First-principles data

When gaseous Mg(SiMe3)Cl (name: chloro(trimethylsilyl)magnesium) is calculated with G0W0@ωB97X-D3(BJ)//ωB97X-D3(BJ) (remark: not checked against measurements), the binding energy of occupied level 2, counted from the highest, with levels of like energy grouped is 10.9 eV, the binding energy of occupied level 3, counted from the highest, with levels of like energy grouped is 11.1 eV, the binding energy of occupied level 4, counted from the highest, with levels of like energy grouped is 12.3 eV, the binding energy of occupied level 5, counted from the highest, with levels of like energy grouped is 13.8 eV, the binding energy of occupied level 6, counted from the highest, with levels of like energy grouped is 14.5 eV and the binding energy of occupied level 7, counted from the highest, with levels of like energy grouped is 15.5 eV.
When gaseous ZnEt(OMe) (name: ethyl(methoxo)zinc) is calculated with G0W0@ωB97X-D3(BJ)//ωB97X-D3(BJ) (remark: not checked against measurements), the binding energy of occupied level 2, counted from the highest, with levels of like energy grouped is 9.8 eV, the binding energy of occupied level 3, counted from the highest, with levels of like energy grouped is 10.6 eV, the binding energy of occupied level 4, counted from the highest, with levels of like energy grouped is 12.6 eV, the binding energy of occupied level 5, counted from the highest, with levels of like energy grouped is 13.0 eV, the binding energy of occupied level 6, counted from the highest, with levels of like energy grouped is 14.0 eV and the binding energy of occupied level 7, counted from the highest, with levels of like energy grouped is 14.7 eV.